{"formula": "monoclinic hafnium oxide", "case": "F atom occupying an O lattice site complexed with a Zr atom occupying a Hf lattice site, charge 0, spin 1/2, on the O site with 3 Hf at a mean 2.08 Å, about C1 symmetry, nucleus: Hf with 7 O at 2.05 to 2.28 Å, 3.57 Å from the atom with the most spin", "xc": "DD-PBE0 on HSE06 geometries", "remark": "hardly checked against measurements for such a metal; the isotropic part lacks core polarization", "Hf-177 isotropic HFCC [MHz]": 8.64, "¹⁷⁷Hf dipolar HFC A_dip (A∥ = A_iso + 2A_dip) [MHz]": 0.33}